First-principles data

| formula | space group | system | theory | shear component of the Cauchy stress at an imposed shear strain of 21% [GPa] | shear component of the Cauchy stress at an imposed shear strain of 24.5% [GPa] | shear component of the Cauchy stress at an imposed shear strain of 28% [GPa] | shear component of the Cauchy stress at an imposed shear strain of 31.5% [GPa] |
|---|---|---|---|---|---|---|---|
| cubic InAs | #216 | (111)[112̄] shear with a fixed superimposed hydrostatic pressure of 8 GPa, other stresses relaxed to their hydrostatic values, stress and strain in excess of the hydrostatic preload | RPBE | 2.08 | 2.11 | 2.10 | 1.94 |